DFT (r2SCAN) gives weberite-type Gd$_3$NbO$_7$ (Cmcm) an energy above the convex hull of 0.0 meV per atom, a cohesive energy (E$_{coh}$) of 7.05 eV/atom and a mass density of 7.49 g/cm³.